DFT results

Si at the Σ3 (111)[1-10] symmetric tilt grain boundary (coherent twin) in fcc Al, 1.21 solute atoms per nm² / DFT (r2SCAN) (remark: this method missed its lab check; the solute's site lies off the boundary plane) / minimum segregation energy over all sites, relative to the most stable bulk Al site (negative if bound): -0.04 eV